Calculated properties

diffusion of the Ti self-interstitial along the (011) twin boundary in C54 TiSi2, a < b < c
functional: r²SCAN
remark: not checked against measurements
segregation energy relative to the same defect in bulk TiSi₂ (negative = favourable): -1.57 eV